DFT (r2SCAN) gives an N dangling bond (backed by three Ga) with added H near the interface of Al2O3 on GaN(0001) (1.3 Å into the GaN from interface 2, the N face, (000-1), of GaN against Al2O3) (remark: one site in one model; a lower structure may be missing; not checked against measurements) a binding energy (positive if bound) relative to a free H atom (charge 0 before and after) of 4.79 eV, a binding energy (positive if bound) relative to a free H atom (Fermi level at the VBM of GaN) of 4.79 eV, a binding energy (positive if bound) relative to a free H atom (Fermi level at mid-gap of GaN) of 4.57 eV and a binding energy (positive if bound) relative to a free H atom (Fermi level at the CBM of GaN) of 3.39 eV.
DFT (r2SCAN) gives O vacancy with added H near the amorphous SiO2/amorphous InGaZnO4 interface (model 2) (1.8 Å into the amorphous SiO2 from interface 2) (remark: one site in one model; the passivant doesn't stay bonded at the defect; its depth differs with its charge; not checked against measurements) a binding energy (positive if bound) relative to a free H atom (Fermi level at the VBM of amorphous InGaZnO4) of 3.85 eV and a binding energy (positive if bound) relative to a free H atom (Fermi level at mid-gap of amorphous InGaZnO4) of 3.10 eV.
hybrid DFT (HSE06) gives oxygen-vacancy–hydrogen complex near the interface of an amorphous Al2O3 film on amorphous InGa3Zn2O8 (0.3 Å into the amorphous InGa3Zn2O8 from interface 1) (remark: one site in one model; includes a wider rearrangement of the stack; a lower structure may be missing; the passivant doesn't stay bonded at the defect; its depth differs with its charge; not checked against measurements) a binding energy (positive if bound) relative to a free H atom (charge +2 before and after) of 0.20 eV, a binding energy (positive if bound) relative to a free H atom (Fermi level at the VBM of amorphous InGa3Zn2O8) of 5.33 eV, a binding energy (positive if bound) relative to a free H atom (Fermi level at mid-gap of amorphous InGa3Zn2O8) of 3.90 eV and a binding energy (positive if bound) relative to a free H atom (Fermi level at the CBM of amorphous InGa3Zn2O8) of 2.47 eV.
DFT (r2SCAN) predicts that oxygen-vacancy–hydrogen complex near the interface of an amorphous Al2O3 film on amorphous InGaZnO4 (2.0 Å into the amorphous Al2O3 from interface 1) (remark: one site in one model; a lower structure may be missing; the passivant doesn't stay bonded at the defect; includes a wider rearrangement of the stack; its depth differs with its charge; not checked against measurements) has a binding energy (positive if bound) relative to a free H atom (Fermi level at the VBM of amorphous InGaZnO4) of 5.84 eV, a binding energy (positive if bound) relative to a free H atom (Fermi level at mid-gap of amorphous InGaZnO4) of 5.09 eV and a binding energy (positive if bound) relative to a free H atom (Fermi level at the CBM of amorphous InGaZnO4) of 4.33 eV.
hybrid DFT (HSE06) predicts that W on In's site with added H near the interface of amorphous Al2O3 on amorphous In3GaZn2O8 (2.5 Å into the amorphous In3GaZn2O8 from interface 1) (remark: one site in one model; includes a wider rearrangement of the stack; not checked against measurements) has a binding energy (positive if bound) relative to a free H atom (charge +2 before and after) of 2.92 eV.
HISS predicts that oxygen-vacancy–hydrogen complex near the interface of an amorphous HfO2 film on amorphous InGaZn4O7 (0.6 Å into the amorphous InGaZn4O7 from interface 1) (remark: one site in one model; a nearby site is lower; a lower state of another sort isn't counted; includes a wider rearrangement of the stack; a lower structure may be missing; the passivant doesn't stay bonded at the defect; its depth differs with its charge; not checked against measurements) has a binding energy (positive if bound) relative to a free H atom (charge +2 before and after) of 1.27 eV, a binding energy (positive if bound) relative to a free H atom (Fermi level at the VBM of amorphous InGaZn4O7) of 7.14 eV, a binding energy (positive if bound) relative to a free H atom (Fermi level at mid-gap of amorphous InGaZn4O7) of 5.44 eV and a binding energy (positive if bound) relative to a free H atom (Fermi level at the CBM of amorphous InGaZn4O7) of 3.75 eV.
hybrid DFT (HSE06) predicts that a C dangling bond (backed by three Si, a C adatom over a second-layer C) with added H near the interface of SiO2 on the polar faces of 4H-SiC (model 2) (0.4 Å into the amorphous SiO2 from interface 1, the Si face, (0001), of 4H-SiC against SiO2) (remark: one site in one model; a lower structure may be missing; this method missed its lab check) has a binding energy (positive if bound) relative to a free H atom (charge 0 before and after) of 4.68 eV, a binding energy (positive if bound) relative to a free H atom (Fermi level at mid-gap of 4H-SiC) of 3.72 eV and a binding energy (positive if bound) relative to a free H atom (Fermi level at the CBM of 4H-SiC) of 4.68 eV.
DFT (r2SCAN) predicts that an O dangling bond (backed by one Si) with added H near the interface of SiO2 on Si(001) (model 3) (5.4 Å into the amorphous SiO2 from interface 1) (remark: one site in one model; a lower structure may be missing; the same calculation in HSE06 missed its lab check) has a binding energy (positive if bound) relative to a free H atom (Fermi level at the VBM of Si) of 4.99 eV, a binding energy (positive if bound) relative to a free H atom (Fermi level at mid-gap of Si) of 4.61 eV and a binding energy (positive if bound) relative to a free H atom (Fermi level at the CBM of Si) of 4.23 eV.